Calculated properties

Al2AsSb [P3m1] / LDA / effective mass of electrons: 0.11 mₑ
In2GaAlO6 [P-6m2] / vdW-DF-C09 / effective mass of electrons: 0.22 mₑ
AgAlTe2 [I-42d] / PBE+SOC / effective mass of electrons: 0.09 mₑ
Sn3Zr3N8 [Imm2] / PBEsol / effective mass of electrons: 0.23 mₑ
Sr2MgGe2O7 [P-421m], +1% uniaxial strain along [001] / r2SCAN / effective mass of electrons: 0.42 mₑ
LiNbCl6, ultrathin sheet / PBEsol / effective mass of electrons: 2.06 mₑ
LiSbOSe [R3m], on the lattice of LiSbOS / r2SCAN / effective mass of electrons: 0.41 mₑ
GaAl7As4Sb4 [Cm], (100) plane strained biaxially by +3% / optB88-vdW / effective mass of electrons: 0.09 mₑ
Sn2Ge3S5 [C2/m] / vdW-DF / effective mass of electrons: 0.15 mₑ
In2Ga4Se3S3, ultrathin sheet, +3% uniaxial strain along the shortest lattice vector / PBEsol / effective mass of electrons: 0.20 mₑ
HfSnS4 [P3m1], (0001) plane strained biaxially by +2% / PBE+D3(BJ) / effective mass of electrons: 0.60 mₑ
Na3Li3Cl4I2 [P2/m], (100) plane strained biaxially by -3% / PBEsol / effective mass of electrons: 0.41 mₑ